Calculated properties

VW2N3 (space group Cm) by r2SCAN → average nearest-neighbor distance at the 6-coordinate V site 2.138 Å
VSnS3Se (space group Pm) by r2SCAN+D3(BJ) → average nearest-neighbor distance at the 6-coordinate V site 2.436 Å
HfZr2VN4 (space group P2/m) by r2SCAN → average nearest-neighbor distance at the 6-coordinate V site 2.226 Å
HfV3S3Se5 (space group Pm) by r2SCAN+D3(BJ) → average nearest-neighbor distance at the 6-coordinate V site 2.472 Å
VMoS4 (space group Pm) by r2SCAN+D3(BJ) → average nearest-neighbor distance at the 6-coordinate V site 2.345 Å
VWCN (space group Pm) by PBEsol → average nearest-neighbor distance at the 6-coordinate V site 2.108 Å
HfV2PtS8 (space group C2/m) by PBEsol → average nearest-neighbor distance at the 6-coordinate V site 2.364 Å
YVCu2Te4 (space group P2/m) by r2SCAN → average nearest-neighbor distance at the 6-coordinate V site 2.879 Å
W2VS5Te (space group Cm) by r2SCAN+D3(BJ) → average nearest-neighbor distance at the 6-coordinate V site 2.420 Å
VSnSSe3 (space group Cm) by r2SCAN+D3(BJ) → average nearest-neighbor distance at the 6-coordinate V site 2.500 Å